potassium peroxydicarbonate [P2₁/c] | DFT-HSE06 | calculated least direct gap 6.50 eV
lithia [P6₃mc] | DFT-r2SCAN | density 2.00 g/cm³ | energy above competing phases 122 meV/atom | cohesive energy 3.86 eV/atom; vs experiment: Li2O (Fm-3m): density = 2 g/cm³ (293 K), cohesive energy = 4.01 eV per atom (heats of formation)